First-principles data

| formula | space group | method | reflectance trough wavelength [nm] | dip reflectance [%] |
|---|---|---|---|---|
| Bi2ZnF11 | Ibam | r²SCAN | 690 | 3 |
| Ba5Al5P | P-6m2 | r²SCAN | 520 | 46 |
| AlRhPt$_2$ | Fmmm | r²SCAN | 690 | 58 |
| Al$_5$Pd$_2$Sr | Immm | r²SCAN | 570 | 52 |
| SnPd$_9$Ti$_2$ | P4/mmm | r²SCAN | 450 | 61 |
| Al$_4$Mo$_3$Ge$_2$ | C2 | r²SCAN | 540 | 41 |
| Ga$_3$RuCa$_3$Ge$_2$ | P-62m | r²SCAN | 700 | 43 |
| SnCu$_2$Te$_3$ | Imm2 | r2SCAN+rVV10 | 700 | 30 |
| AgAu2SnTe4 | I-42m | r2SCAN+rVV10 | 610 | 25 |
| Y5SiS4 | I4/m | r²SCAN | 660 | 15 |
| InTiNi$_2$ | P4/mmm | r²SCAN | 530 | 47 |
| CuHoSb$_2$ | P4/nmm | r²SCAN | 470 | 47 |
| Cu2SeS | I-42d | r²SCAN | 490 | 7 |
| Ti2GaC | R-3m | r²SCAN | 450 | 48 |
| SrCaCuGeSi2 | Fmmm | r²SCAN | 400 | 42 |
| La2NiPdGe2 | P-6m2 | r²SCAN | 480 | 35 |
| Sn$_4$Ga$_3$AgSr$_2$ | P-4m2 | r²SCAN | 480 | 57 |
| Cu$_2$ZnSnSe$_4$ (CZTSe) | I-42m | r²SCAN | 470 | 24 |
| ZnMgY | Pnma | r²SCAN | 620 | 48 |
| In$_2$Zn$_2$Mg$_2$Sr | R-3m | r²SCAN | 710 | 55 |
| AlZn$_2$Au$_4$Ag | R-3m | r²SCAN | 510 | 70 |
| PtBaGeSi$_2$ | I4mm | r²SCAN | 570 | 44 |
| LaMgAu2Ga | I-4m2 | r²SCAN | 480 | 46 |
| NiInGa | F-43m | r²SCAN | 540 | 45 |